First-principles data

r2SCAN+rVV10 run on polar orthorhombic (Pca21) ZrO2 with Ba on 3.12% of the cation sites and Mo on 3.12% of the cation sites, stress-free, one quasi-random Zr30BaMoO64 cell finished: mean Bader charge on Ba atoms = 1.54 e, mean Bader charge on Zr atoms = 2.69 e, mean Bader charge on Mo atoms = 2.84 e, mean Bader charge on O atoms = -1.33 e
r2SCAN+rVV10 run on non-polar orthorhombic HfO2 (space group Pbcn) co-doped with 6.25 cat.% Ba and 6.25 cat.% Mo, fully relaxed, single Hf28Ba2Mo2O64 SQS finished: mean Bader charge on Ba atoms = 1.56 e, mean Bader charge on Hf atoms = 2.73 e, mean Bader charge on Mo atoms = 2.87 e, mean Bader charge on O atoms = -1.33 e